bare W(110), reaction C6H5* + H2O → C6H6 + OH* at a full inhibitor layer of C6H6 (bound by C6H6 → C6H5* + ½ H2; 2.7 per nm²), 1.48 nm² cell; rev-vdW-DF2//r²SCAN+rVV10 (remark: r2SCAN+rVV10 missed its lab check on layers' densities and losses); transition-state energy (relative to the separated reactants) -0.19 eV; reaction energy (from the separated reactants to the adsorbed products) -0.75 eV; reaction energy (from the separated reactants to the separated products) 0.35 eV; desorption energy of the gaseous product 1.10 eV
clean Ru(0001), reaction C5H7N2* + H2 → IMe + H* at a full inhibitor layer of 1,3-dimethylimidazol-2-ylidene (bound by IMe → C5H7N2* + ½ H2; 3.8 per nm²), supercell area of 1.57 nm²; RPBE//r²SCAN+rVV10 (remark: r2SCAN+rVV10 missed its lab check on layers' densities and losses; a barrierless path may exist; the saddle may be that of another motion); activation barrier (from the adsorbed state) 0.89 eV; transition-state energy (relative to the separated reactants) 0.90 eV; largest barrier from a minimum on the path itself 0.48 eV
Si(100)-2×1 fully covered by H–Si–Si–NH$_{2}$ dimers with the same orientation along the row, reaction N-H* + Hf(MeCp)2Me(OMe) → N-Hf(MeCp)2(OMe)* + CH4 (Hf(MeCp)2Me(OMe) = methoxo(methyl)bis(methylcyclopentadienyl)hafnium), 1.18 nm² surface unit cell, gas-phase pressure of 10 Pa; transition-state theory on ωB97M-V//r²SCAN+rVV10 (remark: r2SCAN+rVV10 missed its lab check on sticking probabilities; crowded by its periodic images); log10 of the net rate per site in s⁻¹, ignoring competing reactions (150 °C) -7.5; log10 of the net rate per site in s⁻¹, ignoring competing reactions (250 °C) -6.8; log10 of the net rate per site in s⁻¹, ignoring competing reactions (350 °C) -6.4; log10 of the net rate per site in s⁻¹, ignoring competing reactions (450 °C) -6.1
amorphous HfO$_{2}$ with 6.7 OH/nm², reaction O-[C3H9Si]* + HfI4 → O-HfI3* + [C3H9Si]I at a full inhibitor layer of (dimethylamino)trimethylsilane (bound by SiMe3(NMe2) + H* → SiC3H9* + C2H7N; 2.5 per nm²), 1.19 nm² surface unit cell, gas-phase pressure of 10 Pa; transition-state theory on ωB97M-V//r²SCAN+rVV10 (remark: not checked against measurements; one patch of a glass that a learned potential made; with estimated vibrations); log10 of the net rate per site in s⁻¹, ignoring competing reactions (150 °C) -15.1; log10 of the net rate per site in s⁻¹, ignoring competing reactions (250 °C) -10.1; log10 of the net rate per site in s⁻¹, ignoring competing reactions (350 °C) -8.6